Calculated properties

Zn$_{4}$Be$_{2}$TeS$_{2}$Se$_{3}$ [Cm] by DFT (PBEsol) => enthalpy of mixing ΔH$_{mix}$ from the P1 end members Be$_{2}$Zn$_{4}$S$_{3}$Se$_{3}$ and Be$_{2}$Zn$_{4}$Te$_{3}$Se$_{3}$ 27.02 meV atom⁻¹